Calculated properties

near-interface As dangling bond back-bonded to one Al, one Ga and one In in Al2O3/As-terminated In0.5Ga0.5As(001), 1.1 Å into the In0.5Ga0.5As from interface 1, the upper As-terminated (001) face of In0.5Ga0.5As against Al2O3, total charge 0, reaction: As-H + H′2 → As-H′ + HH′ by r²SCAN+rVV10 (remark: one path at one site in one model; an end point may not be fully relaxed; more than one step, with one saddle converged; not checked against measurements) -> relative energy of the transition structure (zero: neutral passivated defect alone + gaseous H2) 1.14 eV